Computed values

Y2VIr3 [No. 166], W substituting for vanadium (W_V), site fraction 1/4; PET-OMAD-S (machine-learned potential); substitution energy 0.50 eV
V2W [P63/mmc], (10-10) surface, 12.7 Å film; r2SCAN+SOC; near-Fermi-level density of states (DOS, window half-width ≈ 0.2 eV) 0.860 states/eV per atom
Rb4SSe [P4/mmm], (101) surface, 18.0 Å film; r2SCAN+D3(BJ); E_vac − E_CBM 0.82 eV
AgSnBi [No. 166], (11-20) surface, film 9.0 angstroms in thickness; r2SCAN+SOC; near-Fermi-level density of states (DOS, window half-width ≈ 0.2 eV) 0.445 states/eV per atom
Mg6AuZn [I4/mmm]; r2SCAN; a 4.594 Å; unit-cell parameter c 15.04 Å; density 4.271 g/cm^3; mean distance to the closest neighbouring atom 2.888 Å; shortest interatomic contact 2.804 Å
VRu8 [I4/mmm]; MACE-MPA-0 (machine-learned potential); ΔE_f 0.04 eV atom⁻¹
CuInGe2O6 [R3], Pb substituting for Cu, 1 in 4; PBEsol; near-Fermi-level density of states (DOS, window half-width ≈ 0.4 eV) 0.112 states/eV per atom
Ta2Mo [C2/m]; HSE06; calculated energy band gap 0.00 eV
CaSnF6 [Fm-3m]; PET-OMat-S (machine-learned potential); V/N 19.4 Å^3/atom
Sc3AgIn2 [No. 164], (10-10) surface, film 12.8 angstroms in thickness; r2SCAN; WF 3.62 eV
HfTiAsP [No. 186]; r2SCAN; a 3.642 Å; unit-cell parameter c 12.19 Å
CaTl2O4 [Cmcm], Pb substituting for Tl, 1 in 12; r2SCAN+rVV10; substitution energy -0.55 eV